First-principles data

compound  space group  method  formation energy [eV/atom]  measured
Sr2Ge2TeO9  I222, #23  PBEsol  -1.98  -
calcium aluminum niobium oxide Ca2AlNbO6  P21/c, #14  r2SCAN  -3.29  -
Li-Ni-Ga compound LiNi2Ga3  Immm, #71  r2SCAN  -0.36  -
Rb5Sb4  C2/m  r²SCAN+rVV10  -0.57  -
Dy3BiGe3S12  P1, #1  r2SCAN  -1.18  -
Zn3Te2I2  P-4m2  r²SCAN+rVV10  -0.59  -
Ti-Nb-Au compound Ti2NbAu  P42/mmc, #131  LDA  -0.35  -
ordered GaI0.5Br0.5  Amm2, #38  r²SCAN+rVV10  -0.50  -
Cu2MgHfSe4  Pm  r2SCAN  -0.95  -
Th4(B12O20)(PO4)4  P-1  r2SCAN  -2.85  -
LiGeON  Pca21, #29  r²SCAN+rVV10  -1.36  -
scandium magnesium rhodium phosphide ScMg4Rh6P6  Im-3m, #229  r2SCAN  -0.88  -
silver magnesium indium iodide AgMgInI6  R3, #146  optB86b-vdW  -0.62  -
Sr2PbB6S12  Cc  r2SCAN  -0.91  -
Ra-Hg compound Ra3Hg  P63/mmc, #194  r2SCAN  -0.08  -
barium niobium oxide Ba3Nb2O7  I4/mmm, #139  PBEsol  -2.91  -
copper zinc phosphide CuZnP  P63mc, #186  r2SCAN  -0.18  -
Ac-Pb-Bi compound AcPbBi2  P4/mmm, #123  r²SCAN+rVV10  -0.61  -
bismuth tin telluride Bi2SnTe2  I4/mmm, #139  r2SCAN  -0.09  -
KNaSO4  Cmcm, #63  r2SCAN  -1.99  -
Pd2MnSn  Fm-3m  r2SCAN  -0.53  -
pre-perovskite PbTiO3  I4/m, #87  HSE06  -2.38  PbTiO3 (macedonite, P4mm): formation enthalpy = -1198.7 kJ/mol (298.15 K)
Li4(BH4)Cl3  P31c  r2SCAN  -1.21  -
barium silver oxide BaAg2O4  I41/a, #88  HSE06  -0.80  -
RbMoO3F  P2, #3  r2SCAN  -2.43  -
lithium zinc germanide Li4Zn3Ge  P-4m2, #115  PBEsol  -0.29  -
Pb3O2(CO3)  Pnma, #62  r²SCAN+rVV10  -1.42  -
La2BiN  P4/nmm  r²SCAN+rVV10  -1.52  -
antiperovskite La3PbC  -  r2SCAN  -0.56  -
Y2CI2  R-3m, #166  rev-vdW-DF2  -1.07  -
Li-Bi compound LiBi2  P4/mmm, #123  r²SCAN+rVV10  -0.24  -
barium palladium copper antimonide BaPdCuSb2  I-4m2, #119  r²SCAN+rVV10  -0.69  -